| Crystal | Symmetry | Method | Result |
|---|---|---|---|
| Ag5Zn4Ga | No. 123 | r2SCAN | number of 4p electrons per gallium atom in filled states 2.5; occupied Ga 4p band center relative to the Fermi level -3.77 eV |
| junitoite (CaZn2Si2O7·H2O) | - | r2SCAN | number of 2p electrons per oxygen atom in filled states 5.2; VBM-referenced center of mass of the occupied O 2p partial DOS -2.73 eV |
| La2YGaO | No. 123 | r2SCAN | number of 5d electrons per lanthanum atom in filled states 2.1; occupied La 5d band center relative to the Fermi level -1.94 eV; number of 4f electrons per lanthanum atom in filled states 0.2; occupied La 4f band center relative to the Fermi level -2.32 eV; number of 4d electrons per yttrium atom in filled states 1.8; occupied Y 4d band center relative to the Fermi level -1.94 eV |
| moctezumite (PbUTe2O8) | - | r2SCAN+rVV10 | number of 6s electrons per lead atom in filled states 1.9; VBM-referenced center of mass of the occupied Pb 6s partial DOS -4.97 eV; number of 6p electrons per lead atom in filled states 0.9; VBM-referenced center of mass of the occupied Pb 6p partial DOS -2.99 eV; number of 6d electrons per uranium atom in filled states 1.7; VBM-referenced center of mass of the occupied U 6d partial DOS -3.65 eV |
| CaNi2Sb2 | No. 12 | r2SCAN | number of 3d electrons per nickel atom in filled states 9.0; occupied Ni 3d band center relative to the Fermi level -1.90 eV; number of 5s electrons per antimony atom in filled states 1.7; occupied Sb 5s band center relative to the Fermi level -10.17 eV; number of 5p electrons per antimony atom in filled states 3.9; occupied Sb 5p band center relative to the Fermi level -3.81 eV |
| Sr2LaAgTe4 | No. 10 | r2SCAN+rVV10 | number of 4d electrons per silver atom in filled states 10; VBM-referenced center of mass of the occupied Ag 4d partial DOS -3.20 eV; number of 5d electrons per lanthanum atom in filled states 1.8; number of 4f electrons per lanthanum atom in filled states 0.2; VBM-referenced center of mass of the occupied La 4f partial DOS -1.38 eV; number of 5s electrons per tellurium atom in filled states 1.8 |
| hexagonal YGaO3 | No. 185 | r2SCAN | number of 4d electrons per yttrium atom in filled states 1.2; VBM-referenced center of mass of the occupied Y 4d partial DOS -2.15 eV; number of 4s electrons per gallium atom in filled states 0.6; VBM-referenced center of mass of the occupied Ga 4s partial DOS -5.13 eV; number of 4p electrons per gallium atom in filled states 0.7; VBM-referenced center of mass of the occupied Ga 4p partial DOS -2.98 eV |
| Pd8SbSe2 | No. 12 | r2SCAN | number of 4p electrons per selenium atom in filled states 4.2; occupied Se 4p band center relative to the Fermi level -4.91 eV |
| Na4In3SbSe8 | R-3m | r2SCAN+rVV10 | number of 4p electrons per selenium atom in filled states 4.8; VBM-referenced center of mass of the occupied Se 4p partial DOS -2.48 eV |
| La2PdGe | No. 38 | r2SCAN | number of 4s electrons per germanium atom in filled states 1.4; occupied Ge 4s band center relative to the Fermi level -8.05 eV; number of 4p electrons per germanium atom in filled states 3.0; occupied Ge 4p band center relative to the Fermi level -1.74 eV |
| Gd2O2(SeO4) | No. 121 | r2SCAN | number of 2p electrons per oxygen atom in filled states 4.9; VBM-referenced center of mass of the occupied O 2p partial DOS -1.97 eV |
| RbHgBrCl2 | No. 63 | r2SCAN+rVV10 | number of 4p electrons per rubidium atom in filled states 6.0; VBM-referenced center of mass of the occupied Rb 4p partial DOS -9.17 eV; number of 5d electrons per mercury atom in filled states 9.9; VBM-referenced center of mass of the occupied Hg 5d partial DOS -5.63 eV; number of 4p electrons per bromine atom in filled states 5.7; VBM-referenced center of mass of the occupied Br 4p partial DOS -0.93 eV |
| CrMnCoSi | No. 216 | r2SCAN | number of 3d electrons per chromium atom in filled states 5.1; occupied Cr 3d band center relative to the Fermi level -2.42 eV; number of 3d electrons per manganese atom in filled states 6.0; occupied Mn 3d band center relative to the Fermi level -2.36 eV; number of 3d electrons per cobalt atom in filled states 7.9; occupied Co 3d band center relative to the Fermi level -2.50 eV |
| BaPuO4(OH)·H2O | No. 2 | r2SCAN+U | number of 5p electrons per barium atom in filled states 5.9; VBM-referenced center of mass of the occupied Ba 5p partial DOS -10.21 eV; number of 6d electrons per plutonium atom in filled states 1.6; VBM-referenced center of mass of the occupied Pu 6d partial DOS -3.05 eV; number of 5f electrons per plutonium atom in filled states 4.8; VBM-referenced center of mass of the occupied Pu 5f partial DOS -1.57 eV |
| Cs2PdAuBr6 | No. 139 | r2SCAN+rVV10 | number of 4p electrons per bromine atom in filled states 5.4; occupied Br 4p band center relative to the Fermi level -2.55 eV |
| Y2Pt2Ge | C2/c | r2SCAN | number of 4d electrons per yttrium atom in filled states 2.0; occupied Y 4d band center relative to the Fermi level -2.92 eV; number of 5d electrons per platinum atom in filled states 9.0; occupied Pt 5d band center relative to the Fermi level -3.87 eV; number of 4s electrons per germanium atom in filled states 1.4; occupied Ge 4s band center relative to the Fermi level -9.14 eV |
| Ba2LaSbO6 | No. 12 | r2SCAN | number of 5p electrons per barium atom in filled states 5.9; VBM-referenced center of mass of the occupied Ba 5p partial DOS -10.72 eV; number of 5d electrons per lanthanum atom in filled states 1.4; VBM-referenced center of mass of the occupied La 5d partial DOS -2.20 eV; number of 4f electrons per lanthanum atom in filled states 0.3; VBM-referenced center of mass of the occupied La 4f partial DOS -1.17 eV |
| Cu5AuZnGa2 | No. 36 | r2SCAN | number of 3d electrons per copper atom in filled states 9.8; occupied Cu 3d band center relative to the Fermi level -3.26 eV; number of 5d electrons per gold atom in filled states 9.7; occupied Au 5d band center relative to the Fermi level -5.23 eV; number of 3d electrons per zinc atom in filled states 10; occupied Zn 3d band center relative to the Fermi level -7.48 eV |
| Ca4Pd3Zn | No. 25 | r2SCAN | number of 4d electrons per palladium atom in filled states 9.7; occupied Pd 4d band center relative to the Fermi level -2.79 eV; number of 3d electrons per zinc atom in filled states 10; occupied Zn 3d band center relative to the Fermi level -7.45 eV |
| SnWF5 | No. 15 | r2SCAN+U | number of 2p electrons per fluorine atom in filled states 5.6; VBM-referenced center of mass of the occupied F 2p partial DOS -5.23 eV |
| C14H14MnN4O4 | No. 45 | r2SCAN+rVV10 | number of 2p electrons per nitrogen atom in filled states 3.5; VBM-referenced center of mass of the occupied N 2p partial DOS -6.60 eV; number of 1s electrons per hydrogen atom in filled states 0.5; VBM-referenced center of mass of the occupied H 1s partial DOS -7.44 eV |
| alpha-Li3V2(PO4)3 | - | r2SCAN+U | number of 3d electrons per vanadium atom in filled states 3.1; VBM-referenced center of mass of the occupied V 3d partial DOS -2.34 eV; number of 3p electrons per phosphorus atom in filled states 1.0; VBM-referenced center of mass of the occupied P 3p partial DOS -6.75 eV; number of 2p electrons per oxygen atom in filled states 5.1; VBM-referenced center of mass of the occupied O 2p partial DOS -4.48 eV |
| Tb3Co2Ge3 | No. 63 | r2SCAN | number of 4p electrons per germanium atom in filled states 3.1; occupied Ge 4p band center relative to the Fermi level -2.73 eV |
| Zr2Pd2CuAuIn2 | No. 115 | r2SCAN | number of 4d electrons per zirconium atom in filled states 3.1; occupied Zr 4d band center relative to the Fermi level -2.50 eV; number of 4d electrons per palladium atom in filled states 9.3; occupied Pd 4d band center relative to the Fermi level -3.38 eV; number of 3d electrons per copper atom in filled states 9.7; occupied Cu 3d band center relative to the Fermi level -3.25 eV |